DFT results

With r²SCAN, we obtain for orthorhombic Ce<sub>3</sub>O<sub>3</sub>S<sub>2</sub> [Pnma, #62] a states at the Fermi level of 0.90 per eV per atom.